A Cl atom (in Cl2Si; bonded to Si; one of 2 alike) of reacted SiCl2 (turned into Cl2HOSi (with OH from the slab, on Si)) on OH/H-terminated Si(100)-(2×1) (one of each per dimer, all OH on the same side of the dimer row) (θ = 0.85 nm⁻²) was studied in HSE06 ΔSCF on r2SCAN+rVV10 geometries (remark: not checked against measurements; the surface is metastable, as it has a lower form; other products may be lower), where its core-level Cl 2p3/2 binding-energy shift (relative to Cl bonded to Si in gaseous SiCl2) equals -1.93 eV.
Within r2SCAN ΔSCF on r2SCAN+rVV10 geometries, a Cl atom (in Cl4W; bonded to W, and to Ir of the surface; one of 3 alike) of the adsorbed product of the step WCl5 → WCl4* + Cl* on bare Ir(111) (coverage 0.98 per nm²) (remark: not checked against measurements; the product may have lower forms) is found to have a core-level Cl 2p3/2 binding-energy shift (relative to Cl bonded to H in gaseous HCl, after adding the adsorbate-free surface's work function) of -3.27 eV, an initial-state part of the Cl 2p3/2 shift (relative to Cl bonded to H in gaseous HCl, after adding the adsorbate-free surface's work function) of 1.09 eV and a final-state (screening) part of the Cl 2p3/2 shift (relative to Cl bonded to H in gaseous HCl, after adding the adsorbate-free surface's work function) of -4.36 eV.
Within r2SCAN ΔSCF on r2SCAN+rVV10 geometries, a Cl atom (in Cl3Zr; bonded to Zr) of reacted ZrCl4 (split into Cl3Zr (on Ga and O) and Cl (on Ga)) on bare (010) β-Ga<sub>2</sub>O<sub>3</sub> (θ = 0.73 nm⁻²) (remark: not checked against measurements; the surface is metastable, as it has a lower form; other products may be lower) is found to have a core-level Cl 2p3/2 binding-energy shift (relative to Cl bonded to Zr in gaseous ZrCl4) of -2.34 eV, an initial-state part of the Cl 2p3/2 shift (relative to Cl bonded to Zr in gaseous ZrCl4) of -1.36 eV and a final-state (screening) part of the Cl 2p3/2 shift (relative to Cl bonded to Zr in gaseous ZrCl4) of -0.98 eV.
Within HSE06 ΔSCF on r2SCAN+rVV10 geometries, a Cl atom (in Cl3Ge; bonded to Ge; one of 3 alike) of reacted GeCl4 (split into Cl3Ge (on O) and Cl (on Hf)) on amorphous HfO<sub>2</sub> with 6.7 OH groups/nm² (θ = 0.84 nm⁻²) (remark: not checked against measurements; one small patch, and a learned potential made the glass; other products may be lower) is found to have a core-level Cl 2p3/2 binding-energy shift (relative to Cl bonded to Ge in gaseous GeCl4) of -1.79 eV.
A Cl atom (in Cl3Si; bonded to Si; one of 3 alike) of the adsorbed product of the step SiCl3* → SiCl2* + Cl* (earlier: Si2Cl6 dissociates at its bond to SiCl3; SiCl3 = trichlorosilyl) on bare (100)-oriented germanium surface with asymmetric dimers in a primitive (2×2) pattern (θ = 0.78 nm⁻²) was studied in PBEsol ΔSCF on r2SCAN+rVV10 geometries (remark: not checked against measurements; the product may have lower forms), where its core-level Cl 2p3/2 binding-energy shift (relative to Cl bonded to Si in gaseous Si2Cl6) equals -2.11 eV.
A Cl atom (in Cl5Mo; bonded to Mo; accepting an H bond from O; one of 5 alike) of reacted MoCl5 (turned into Cl5HMoO (with OH from the slab, with no bond to the surface)) on hydroxylated α-Al<sub>2</sub>O<sub>3</sub>(0001) (15.3 bridging OH/nm²) (θ = 0.73 nm⁻²) was studied in PBEsol ΔSCF on r2SCAN+rVV10 geometries (remark: not checked against measurements; other products may be lower), where its core-level Cl 2p3/2 binding-energy shift (relative to Cl bonded to H in gaseous HCl) equals -4.82 eV.
Within HSE06 ΔSCF on r2SCAN+rVV10 geometries, a Cl atom (bonded to Ti, and to Ti of the surface; one of 3 alike) of intact adsorbed TiCl4 on bare anatase TiO2(101) (coverage 0.86 per nm²) (remark: not checked against measurements) is found to have a core-level Cl 2p3/2 binding-energy shift (relative to Cl bonded to Ti in gaseous TiCl4) of -2.30 eV.